According to r2SCAN+rVV10 shifted to the HSE06 gap, Na3 Pb2 Se6 U1 in C2/m, #12 has a n(0) of 2.71, an electronic dielectric constant of 7.37, a refractive index at 589 nm of 3.10, a Δn (long-wavelength limit) of 0.268, an optical anisotropy Δn (589 nm) of 0.465 and a direct absorption onset at α = 1 μm⁻¹ of 1.89 eV.

According to r2SCAN meta-GGA, SrY3Ru in Pmma has a strontium electric field gradient (Vzz) of 1.62 ×10²¹ V/m², an asymmetry parameter of the electric field gradient at Sr of 0.81, a modulus of the strontium nuclear quadrupole coupling e²Qq/h of 11.9 MHz, a highest Sr NQR frequency of 1.88 MHz, a ruthenium electric field gradient (Vzz) of -10.2 ×10²¹ V/m² and an asymmetry parameter of the electric field gradient at Ru of 0.21.